First-principles data

Within r²SCAN, Hf5Hg3N3 [P6_3mc] is found to have a formation enthalpy of -1.09 eV per atom.
Within r2SCAN+D4, Ta3MoS6 [P6_322] is found to have a formation enthalpy of -1.17 eV per atom.